Computed values

ωB97X-D3(BJ) gives the transition state of the gas-phase protolysis RuCp2 + CH3SH → Ru(CH3S)Cp + CpH (singlet PES) an unsigned imaginary frequency ν_i of 1244 cm-1 and a Hirshfeld charge of the first reactant fragment of 0.05 e.

ωB97X-D3(BJ) gives the transition state of the gas-phase protolysis MnCp2 + HCl → MnCpCl + CpH (sextet path) an unsigned imaginary frequency ν_i of 55 cm-1, a Hirshfeld charge of the first reactant fragment of -0.07 e and a summed atomic spin populations Σρ_spin of the reactant 1 fragment of 4.94.

ωB97X-D3(BJ) predicts that the transition state of the gas-phase oxidative addition Mo(EtCp)2 + SiH4 → MoH(EtCp)2(SiH3) (singlet path) (remark: spin-contaminated) has an unsigned imaginary frequency ν_i of 214 cm-1, a Hirshfeld charge of the first reactant fragment of 0.02 e and a magnitude of the net spin population on the first reactant's atoms of 0.06.

ωB97X-D3(BJ) predicts that the transition state of the gas-phase reaction Hf(CH3O)(MeCp)2(CH3) + HOSiH2OSiH2OH → Hf(OSiH2OSiH2OH)(CH3O)(MeCp)2 + CH4 (singlet path; path: direct proton transfer from the second OH; second reactant: a molecular model of a pair of neighbouring silanols; surface modeled: silica) has an unsigned imaginary frequency ν_i of 558 cm-1, a r_Hf–O (extra reactant–reactant bond) of 2.25 Å, a MBO of the extra Hf–O bond between the two reactants of 0.43, a r_Hf–H (extra reactant–reactant bond) of 2.23 Å, a MBO of the extra Hf–H bond between the two reactants of 0.16 and a Hirshfeld charge of the first reactant fragment of 0.17 e.

ωB97X-D3(BJ) predicts that the transition state of the gas-phase abstraction Al(CH3CH(CH3)O)(CH3)2 + NH2 → Al(CH3CH(CH2)O)(CH3)2 + NH3 (on the doublet surface) has an unsigned imaginary frequency ν_i of 1122 cm-1, a r_Al–N (extra reactant–reactant bond) of 2.04 Å, a MBO of the extra Al–N bond between the two reactants of 0.50, a Hirshfeld charge of the first reactant fragment of -0.15 e and a summed atomic spin populations Σρ_spin of the reactant 1 fragment of 0.48.

ωB97X-D3(BJ) predicts that the transition state of the gas-phase abstraction Cu(P(CH3)3)(acac) + Cl → Cu(P(CH2)(CH3)2)(acac) + HCl (doublet path; acac: acetylacetonate) has an unsigned imaginary frequency ν_i of 1002 cm-1, a Hirshfeld charge of the first reactant fragment of 0.28 e and a summed atomic spin populations Σρ_spin of the reactant 1 fragment of 0.75.

ωB97X-D3(BJ) predicts that the transition structure for the gas-phase insertion reaction between SiHCl3 and SiHCl to give SiH2ClSiCl3 (singlet PES) has an unsigned imaginary frequency ν_i of 232 cm-1 and a Hirshfeld charge of the first reactant fragment of 0.00 e.

ωB97X-D3(BJ) predicts that the TS of the protolysis ReF6(g) + HN(CH3)2(g) → Re(N(CH3)2)F5(g) + HF(g) (on the doublet surface) has an unsigned imaginary frequency ν_i of 372 cm-1, a Hirshfeld charge of the first reactant fragment of -0.20 e and a summed atomic spin populations Σρ_spin of the reactant 1 fragment of 1.01.

ωB97X-D3(BJ) predicts that the transition state of the gas-phase abstraction Co(tmeda)Cl2 + NH2 → Co(CH3N(CH2)CH2CH2N(CH3)CH3)Cl2 + NH3 (triplet path; tmeda: tetramethylethylenediamine) has an unsigned imaginary frequency ν_i of 1911 cm-1, a r_Co–N (extra reactant–reactant bond) of 1.91 Å, a MBO of the extra Co–N bond between the two reactants of 0.67, a Hirshfeld charge of the first reactant fragment of -0.08 e and a summed atomic spin populations Σρ_spin of the reactant 1 fragment of 1.57.

ωB97X-D3(BJ) gives the first-order saddle point of the gas-phase OAT reaction CuI + N2O -> CuOI + N2 (2-step triplet route, step 2) an unsigned imaginary frequency ν_i of 630 cm-1, a r_Cu–N (extra reactant–reactant bond) of 2.32 Å, a MBO of the extra Cu–N bond between the two reactants of 0.22, a Hirshfeld charge of the first reactant fragment of 0.32 e and a summed atomic spin populations Σρ_spin of the reactant 1 fragment of 0.84.

ωB97X-D3(BJ) gives the first-order saddle point on the gas-phase ligand-exchange pathway from WO2(CH3)Cl + Al(CH3)3 to WO2(CH3)2 + Al(CH3)2Cl (singlet PES) an unsigned imaginary frequency ν_i of 108 cm-1, a r_O–Al (extra reactant–reactant bond) of 1.81 Å, a MBO of the extra O–Al bond between the two reactants of 0.79 and a Hirshfeld charge of the first reactant fragment of -0.17 e.

ωB97X-D3(BJ) predicts that the transition state of the gas-phase protolysis SiCl(CH3)3 + CH3SH → SiCl(CH3)2(SCH3) + CH4 (singlet path) has an unsigned imaginary frequency ν_i of 878 cm-1, a r_Si–H (extra reactant–reactant bond) of 1.77 Å, a MBO of the extra Si–H bond between the two reactants of 0.18 and a Hirshfeld charge of the first reactant fragment of 0.10 e.

ωB97X-D3(BJ) gives the first-order saddle point on the gas-phase ligand-exchange pathway from Al(CH3)2Cl + BBr3 to Al(CH3)BrCl + BBr2CH3 (singlet PES) an unsigned imaginary frequency ν_i of 306 cm-1 and a Hirshfeld charge of the first reactant fragment of -0.15 e.

ωB97X-D3(BJ) predicts that the transition state of the gas-phase reaction Ru(dmpd)2 + SiH(NH2)3 → RuH(dmpd) + Si(NH2)3(CH(C(CH2)(CH3))2) (singlet path; second reactant: a molecular model of a hydride on nitride; surface modeled: silicon nitride; dmpd: 2,4-dimethylpentadienyl) (remark: another of the model's groups binds in the highest saddle, which may lie too low) has an unsigned imaginary frequency ν_i of 87 cm-1, a r_Ru–Si (extra reactant–reactant bond) of 2.30 Å, a MBO of the extra Ru–Si bond between the two reactants of 0.64, a r_Ru–N (extra reactant–reactant bond) of 2.22 Å, a MBO of the extra Ru–N bond between the two reactants of 0.32 and a Hirshfeld charge of the first reactant fragment of -0.07 e.

ωB97X-D3(BJ) predicts that the transition state of the gas-phase protolysis Ti(CH3)2Cp2 + CH3OH → Ti(CH3O)(CH3)2Cp + CpH (singlet PES) has an unsigned imaginary frequency ν_i of 1218 cm-1 and a Hirshfeld charge of the first reactant fragment of -0.05 e.

ωB97X-D3(BJ) predicts that the transition state of the gas-phase ligand exchange BBr(CH2CH3)2 + Zn(C2H5)2 → B(CH2CH3)3 + Zn(C2H5)Br (singlet path) has an unsigned imaginary frequency ν_i of 198 cm-1 and a Hirshfeld charge of the first reactant fragment of -0.03 e.

B3LYP-D4/C-PCM predicts that the first transition state in the aqueous cleavage of the Zn-O bond of Zn(OH)(H2O)2-OZn(OH)(H2O)2 (a cluster model of an oxide of In, Ga, Zn or Sn, such as IGZO or ITO) by HF with H3O⁺ (3 further explicit waters, etchant at 1 mol/L, its parts already together, a path on which the metal first binds the new group; at this point: Zn-F forms) has an imag. freq. (abs. value) of 101 cm-1.

ωB97X-D3(BJ) predicts that the transition state of the gas-phase addition WO2Cl2 + SiCl(CH3)3 → WO(Si(CH3)3(O))Cl3 (singlet PES) has an unsigned imaginary frequency ν_i of 184 cm-1 and a Hirshfeld charge of the first reactant fragment of -0.11 e.

ωB97X-D3(BJ) predicts that the transition state of the gas-phase ligand exchange MoBr4 + SiCl4 → MoBr3Cl + SiBrCl3 (triplet path) has an unsigned imaginary frequency ν_i of 33 cm-1, a Hirshfeld charge of the first reactant fragment of 0.00 e and a summed atomic spin populations Σρ_spin of the reactant 1 fragment of 1.96.

ωB97X-D3(BJ) predicts that the TS for gas-phase activation of NH3 by Ru(CH2CHCH2)2 via oxidative addition to form RuH(CH2CHCH2)2(NH2) (singlet PES) has an unsigned imaginary frequency ν_i of 1051 cm-1 and a Hirshfeld charge of the first reactant fragment of 0.08 e.

B3LYP-D4/C-PCM gives TS2 (Y(OH)F(H2O)-OY(OH)2(H2O) + HCl, Y–O cleavage, Y2O3 cluster model, aq.) (3 further explicit waters, etchant at 1 mol/L, its parts already together, a path on which the metal first binds the new group; at this point: Y-O breaks) an imag. freq. (abs. value) of 124 cm-1.

ωB97X-D3(BJ) predicts that the transition state of the gas-phase abstraction Si(CH3)4 + CH3 → Si(CH2)(CH3)3 + CH4 (doublet path) has an unsigned imaginary frequency ν_i of 1805 cm-1, a Hirshfeld charge of the first reactant fragment of 0.01 e and a summed atomic spin populations Σρ_spin of the reactant 1 fragment of 0.49.

ωB97X-D3(BJ) gives the first-order saddle point on the gas-phase ligand-exchange pathway from ReF6 + AlI3 to ReF5I + AlFI2 (doublet PES, step 1 of 2) an unsigned imaginary frequency ν_i of 84 cm-1, a Hirshfeld charge of the first reactant fragment of 0.21 e and a summed atomic spin populations Σρ_spin of the reactant 1 fragment of 0.97.

ωB97X-V predicts that the transition state of the gas-phase oxygen transfer Co(CH2CHCH2)(CO)2 + N2O → CoO(CH2CHCH2)(CO)2 + N2 (singlet path) (remark: spin-contaminated) has an unsigned imaginary frequency ν_i of 641 cm-1, a Hirshfeld charge of the first reactant fragment of 0.43 e and a magnitude of the net spin population on the first reactant's atoms of 0.82.